Task: estimate the DFT-r2SCAN result for CaAl4As4S (space group Pmn21).
Answer: density 3.46 g/cm^3, energy relative to competing phases 15 meV atom⁻¹ and cohesion energy 4.07 eV/atom

Task: estimate the DFT-r2SCAN result for monoclinic Ni4NaO8 (space group No. 12).
Answer: density 4.18 g/cm^3, energy relative to competing phases 2 meV atom⁻¹ and cohesion energy 4.37 eV/atom

Q: What does r²SCAN+rVV10 give for trigonal MnMoSb2 (space group No. 164)?
A: The density is 7.29 g/cm^3, the energy relative to competing phases is 69 meV atom⁻¹, the cohesion energy is 3.82 eV/atom and the Fermi-level density of states is 0.36 per eV per atom.

Q: What does DFT-r2SCAN give for monoclinic Nb3GaN6 (space group No. 8)?
A: The density is 5.80 g/cm^3, the energy relative to competing phases is 197 meV atom⁻¹ and the cohesion energy is 5.88 eV/atom.